Calculated properties

Formula & Space group & System & Functional & Remark & Work function [eV] \\
\hline
MgInVCl$_{6}$ & P312 & (11-20) face, 12.6 Å film & optB88-vdW & doubtful & 5.65 \\
Ca2Ir2InSn3 & Cm & (010) surface, 8.7 Å film & HSE & - & 4.00 \\
Fe$_{4}$Pt$_{2}$Pd$_{2}$Ni & - & film, in (100) orientation,, about 11 Å thick (on the ordered crystal's own axes), with Mn for the outermost Pd & HSE & - & 3.95 \\
Nb2CuAl3 & P63/mmc & (10-10) surface, 13.3 Å film & r²SCAN+rVV10 & - & 4.26 \\
Sc$_{2}$FePt & - & film, in (110) orientation,, about 11 Å thick, with Cu for the outermost Fe & r²SCAN & - & 3.85 \\
Ti3IrO & Cmcm & (110) surface, 8.6 Å film & HSE & doubtful: the cells may differ in a second way, such as a distortion that only some of them made, so their differences needn't come from the stated change & 3.02 \\
CaSc$_{2}$Pt$_{3}$ & P4/mmm & (101) face, 12.4 Å film & DFT-LDA & - & 3.19 \\
NbNi$_{2}$Te$_{2}$Se & P2$_{1}$/m & free-standing 2D crystal, 2 layers & GGA-PBEsol & - & 4.59 \\
Co$_{5}$Pt$_{4}$Ni$_{4}$ & I4/m & (100) face, 9.2 Å film & GGA-PBEsol & - & 5.02 \\
Mn$_{2}$Fe$_{3}$Ni$_{2}$ & C2/m & (100) face, 4.9 Å film & r²SCAN & not the ground state; doubtful & 4.41 \\
Ti$_{3}$Se & Cmcm & (010) face, 4.7 Å film & mBEEF & - & 3.77 \\
LaAgCu & - & film, in (110) orientation,, about 8 Å thick (on the ordered crystal's own axes), with Y for the outermost La & HISS & - & 2.71 \\
Ra2AuO3 & Immm & (001) surface, 6.7 Å film & r²SCAN & - & 1.35 \\
CoPt3 & - & (111) film, about 11 Å thick, with Ti for the outermost Co & DFT-LDA & - & 5.42 \\
Pt$_{3}$Au & Pmmm & (110) face, 6.9 Å film & TASK & - & 5.40 \\
LaSb2 & P21/c & (010) surface, 3.6 Å film & HSE & doubtful & 3.56 \\
La2RuPd & Fm-3m & (110) surface, 12.6 Å film & r²SCAN & - & 3.04 \\
GaAlP$_{2}$ & R-3m & (0001) face, 12.9 Å film & HSE & - & 4.57 \\
ZrCuGe & P4/nmm & (001) face, 13.3 Å film & r²SCAN & - & 3.03 \\
dizirconium silicide & P-62m & (10-10) face, 6.3 Å film & HSEsol & - & 3.77 \\
TaNb11 & - & (001) film, about 15 Å thick, with W for the outermost Nb & vdW-DF3-opt1 & - & 4.31 \\
Ca$_{3}$Mg$_{2}$Al & P4/mmm & (110) face, 8.1 Å film & mTASK & - & 2.82 \\
Mg$_{2}$NiSi & P6$_{3}$/mmc & (10-10) face, 7.1 Å film & HSE & doubtful & 3.54 \\
Ti$_{5}$GaSb$_{2}$ & I4/mcm & (101) face, 4.6 Å film & r²SCAN & - & 4.03 \\